First-principles data

r2SCAN+rVV10 gives a single tungsten adatom on the (111) surface of platinum with quarter-monolayer nitrogen coverage (remark: the adatom is metastable, as it's lower once it enters or rearranges the surface; the program warned about an electronic state; the added element's arrangement is assumed) a distance to the nearest N atom (at its lowest site) of 1.90 Å, a height above the clean surface's outermost atom (at its lowest site) of 0.73 Å, a Bader charge (at its lowest site) of 1.99 e and a magnitude of its Hirshfeld spin moment (at its lowest site) of 0.00 μB.